{"formula": "In3Sb3SeS5Te3", "case": "two-dimensional crystal", "xc": "DFT-PBEsol", "remark": "doubtful: the cell and its end members may not have kept one structure", "mixing energy relative to isostructural InSbSe2Te and InSbS2Te sheets [meV per atom]": 4.045}